DFT results

| formula | space group | case | theory | remark | result |
|---|---|---|---|---|---|
| Cu4TiS4 | I-42m | - | DFT-HSE06 | - | ΔHf -0.76 eV/atom |
| Ti6Ni16Ge7 | Fm-3m | - | DFT (LDA) | - | magnetization M 0.00 μB per atom |
| tetragonal barium tungstate | - | - | derived from a search for surface states (r2SCAN) | - | semi-local surface gap normalised to the bulk value, Eg,surf/Eg,bulk 98 % |
| TiWB | Cmcm | - | DFT-r2SCAN | - | adsorption energy of H2O calculated with the r²SCAN functional -0.90 eV; adsorption energy of NH3 calculated with the r²SCAN functional -1.19 eV; H2O adsorption energy minus NH3 adsorption energy with the r2SCAN meta-GGA functional 0.296 eV |
| CsBe4(BO3)3 | Pnma | (001) surface | DFT-r2SCAN | - | E_surf 0.82 J/m^2 |
| SrNi2Ge2 | I4/mmm | - | DFT-r2SCAN | - | bulk modulus B0 71 GPa |
| ScAlCO | R-3m | - | DD-RSH-CAM | - | calculated bandgap difference (lowest direct − fundamental, DD-RSH-CAM) 1.22 eV |
| NaPaO3 | Pm-3m | - | r2SCAN, without spin-orbit coupling, over all directions | - | effective mass of electrons 3.27 mₑ |
| hafnium oxysulfide | P4/nmm | - | DFT-r2SCAN | - | bulk modulus B0 187 GPa |
| CaLaGe2 | Amm2 | (001) surface | RPBE | on the La side of (001), next to Ge and La | dissociation barrier of adsorbed N2 (RPBE) 1.68 eV; RPBE activation energy for N2 dissociation from the gas phase 1.16 eV; DFT-RPBE transition state energy for dissociative chemisorption of N2 1.163 eV |
| WNi3 | Pmmn | (021) surface, spin-paired calculation | DFT-PBEsol | - | E_surf 2.82 J/m^2 |
| W2Al | P-3m1 | (01-11) surface | RPBE | on (01−11), next to W, at a higher saddle than the lowest, with the bond at 1.22 Å | DFT-RPBE transition state energy for dissociative chemisorption of N2 0.142 eV |
| Sr2TmGaSe5 | Cmc21 | - | r2SCAN+rVV10 | 4f moments left out | magnetization M 0.00 μB per atom |
| cubic perovskite SrNbO3 | Pm-3m | - | r2SCAN+rVV10 | - | bulk modulus B0 194 GPa |
| Ni5B3 | I4/mcm | (213) surface, spin-paired calculation | DFT-r2SCAN | - | E_surf 2.24 J/m^2 |
| Cs3BiSe3 | P213 | neutral Se vacancy, Se-rich | DFT-r2SCAN | - | formation enthalpy 2.22 eV |